Calculated properties

bare Si(100), with buckled dimers (p(2×2)) versus dried amorphous SiO2, with strained, exposed Si and 1.4 free OH per nm², initial uptake of SiH3Cl with no inhibitor, p_precursor = 10 Pa by transition-state theory on rev-vdW-DF2//r²SCAN+rVV10 (no better than guessing on published processes) (remark: this method missed its lab check on sticking probabilities; first steps on ideal surfaces, not a film's selectivity; one patch of a glass that a learned potential made; the limits are for a further step that takes 1 s or no time; the slab has a lower form; this approach missed its lab check on selectivity) -> lower limit of log10 of the uptake rate on bare Si over that on dried SiO2 (400 °C) 1.5, lower limit of log10 of the uptake rate on bare Si over that on dried SiO2 (500 °C) 1.2, lower limit of log10 of the uptake rate on bare Si over that on dried SiO2 (600 °C) 0.1, upper limit of log10 of the uptake rate on bare Si over that on dried SiO2 (400 °C) 3.7, upper limit of log10 of the uptake rate on bare Si over that on dried SiO2 (500 °C) 3.0, upper limit of log10 of the uptake rate on bare Si over that on dried SiO2 (600 °C) 2.9